DFT-HSE06 gives Sn₃S₂Te in Immm, #71 (remark: doubtful: it includes the strain energy of another functional's geometry) a formation energy from the elements of -0.26 eV atom⁻¹. SevenNet-0 (machine-learned potential) gives Sm₂Ir₃PdSi₄ in P4̄m2, #115 a formation energy from the elements of -1.03 eV atom⁻¹. DFT-r2SCAN gives BiSbSi2O7 in C2 a formation energy from the elements of -2.25 eV atom⁻¹. DFT-r2SCAN predicts that MgCd₅S₂Te₄ in P3m1, #156 has a formation energy from the elements of -0.70 eV atom⁻¹. vdW-DF-cx predicts that TiNiAgAl in F4̄3m, #216 has a formation energy from the elements of -0.19 eV atom⁻¹. DFT-r2SCAN predicts that TlRhCrO₆ in P312, #149 (remark: doubtful) has a formation energy from the elements of -1.20 eV atom⁻¹. RPA@r2SCAN gives NbRu2Ni in P4/mmm a formation energy from the elements of -0.21 eV atom⁻¹. DFT-PBEsol gives barium titanium selenide in Pm3̄m, #221 a formation energy from the elements of -1.46 eV atom⁻¹. DFT-PBEsol gives Fe₂BC₃ in Fmm2, #42 a formation energy from the elements of 0.26 eV atom⁻¹. PET-OMAD-S (machine-learned potential) predicts that Ta₃V₂Al₆ in Cmmm, #65 has a formation energy from the elements of -0.14 eV atom⁻¹. DFT-HSE06 predicts that Cs₂SnBrCl₃I₂ in Cm, #8 has a formation energy from the elements of -1.40 eV atom⁻¹. rev-vdW-DF2 gives ordered Ge₀.₂₅Si₀.₇₅ in Pmmn, #59 (remark: doubtful: it includes the strain energy of another functional's geometry) a formation energy from the elements of 0.02 eV atom⁻¹. DFT-HSE06 predicts that TiMoPbC in P63mc has a formation energy from the elements of -0.32 eV atom⁻¹. PET-OMAD-S (machine-learned potential) predicts that Cs2AgPbBr5Cl in I4mm has a formation energy from the elements of -1.24 eV atom⁻¹. DFT-r2SCAN gives BeMg₂Te₂Se in Cm, #8 a formation energy from the elements of -0.88 eV atom⁻¹. GAM gives Mg₅CuIn in P4/mmm, #123 a formation energy from the elements of 0.14 eV atom⁻¹. vdW-DF2 predicts that RbNaRuF6 in P312 has a formation energy from the elements of -2.57 eV atom⁻¹. DFT (LDA) predicts that Ba2Rh2Zn in R-3m (remark: doubtful: it includes the strain energy of another functional's geometry) has a formation energy from the elements of -0.16 eV atom⁻¹. PET-OMat-S (machine-learned potential) predicts that TaNb₅N₆ in Amm2, #38 has a formation energy from the elements of -1.16 eV atom⁻¹. DFT-PBEsol predicts that CuCd₂GaTe₄ in Pmn2₁, #31 has a formation energy from the elements of -0.29 eV atom⁻¹. PET-OMat-S (machine-learned potential) gives MgCuSb₂ in P4/nmm, #129 a formation energy from the elements of -0.04 eV atom⁻¹. PET-OMat-S (machine-learned potential) predicts that Co4Fe5Ni in P2/m has a formation energy from the elements of -0.03 eV atom⁻¹. DFT-PBEsol gives Mg₅Hf₃ in I4/mmm, #139 a formation energy from the elements of 0.19 eV atom⁻¹. MS-PBEl gives Nb₂MoAu₂ in I4/mmm, #139 a formation energy from the elements of -0.24 eV atom⁻¹. DFT-r2SCAN gives GaAlTe2 in I4/mcm a formation energy from the elements of -0.34 eV atom⁻¹. DFT-r2SCAN gives C₁₅H₁₀O₂ in P1̄, #2 (remark: doubtful: it includes the strain energy of another functional's geometry) a formation energy from the elements of -0.20 eV atom⁻¹. PET-MAD-S 1.6+D3(BJ) (machine-learned potential) predicts that ordered HgSe₀.₇₅S₀.₂₅ in P1̄, #2 has a formation energy from the elements of -0.25 eV atom⁻¹. PET-OMat-S (machine-learned potential) predicts that GaAl₂Bi₃ in P3m1, #156 has a formation energy from the elements of 0.08 eV atom⁻¹. DFT-PBEsol gives LuCuAl₄Ge₂ in R3̄m, #166 a formation energy from the elements of -0.33 eV atom⁻¹. DFT-HSE06 predicts that Cd₃Be₃S₂Se₄ in P3m1, #156 has a formation energy from the elements of -0.73 eV atom⁻¹. MACE-MPA-0 (machine-learned potential) predicts that Ti₇Si₄ in R3̄m, #166 has a formation energy from the elements of -0.59 eV atom⁻¹. r2SCAN+rVV10 predicts that WSiSe in P4/nmm has a formation energy from the elements of -0.12 eV atom⁻¹.